Calculated properties

Crystal	Symmetry	Functional	Formation energy [eV per atom]
KBa2CoO4	I4/mmm	r2SCAN+U	-2.1
Ca2RhAu3Ge4	P-4m2	DFT-r2SCAN	-0.5